Simulation summary

diffusion Monte Carlo on cohesion (with LDA's fixed nodes) gives AgI in Fm-3m an E<sub>coh</sub> (DMC) of 2.35 eV per atom. In experiments on AgI (phase not stated), the cohesive energy is 109 kcal/mol (four-coordinate structure).